Computed values

crystal; space group; system; method; result; experimental value
TaPtAl; F-43m, No. 216; -; GGA-PBEsol; B0 190 GPa; -
Ga4P3As; P3m1, No. 156; +0.5% biaxial strain in the (11-20) plane; r2SCAN+D4; calculated band gap 1.4 eV; GaP0.75As0.25 (alloy, F-43m): band gap = 2.12 eV (300 K, indirect, single-crystal epitaxial film, optical measurement)